Calculated properties

| crystal | space group | system | functional | remark | result |
|---|---|---|---|---|---|
| tetragonal RuSb2Y | P4/nmm | - | r2SCAN+SOC | - | density of states N(E) averaged over approximately EF ± 0.2 eV 0.371 states/eV per atom |
| monoclinic Mo2Sb3 | C2/m | - | r2SCAN+SOC | - | density of states N(E) averaged over approximately EF ± 0.2 eV 0.394 states/eV per atom |
| tetragonal CrN5Ti2Zr2 (110) surface | I4/mmm | slab thickness = 4.4 Å | r2SCAN | doubtful | density of states N(E) averaged over approximately EF ± 0.2 eV 0.397 states/eV per atom |
| tetragonal AgAu3In5 (100) surface | I-4m2 | slab thickness = 9.2 Å | HSE06 | - | density of states N(E) averaged over approximately EF ± 0.2 eV 0.349 states/eV per atom |
| Ti4RuFe3 | P4/mmm | (110) surface, 8.4 Å film | r2SCAN | - | density of states N(E) averaged over approximately EF ± 0.2 eV 0.768 states/eV per atom |
| rhombohedral Al4PtSi | R-3m | - | r2SCAN | - | density of states N(E) averaged over approximately EF ± 0.2 eV 0.286 states/eV per atom |
| rhombohedral CGaNb2 | R-3m | - | PBEsol | - | density of states N(E) averaged over approximately EF ± 0.2 eV 0.437 states/eV per atom; avg. Fermi velocity vF 4.884 10⁵ m/s |
| monoclinic C5Hf6O (010) surface | C2/m | slab thickness = 14.6 Å | r2SCAN | - | density of states N(E) averaged over approximately EF ± 0.2 eV 0.287 states/eV per atom |